| Compound | Space group | Functional | Modulus of rigidity [GPa] | E [GPa] |
|---|---|---|---|---|
| LiMgCoB6 | Pmma | DFT (PBEsol) | 126 | 308 |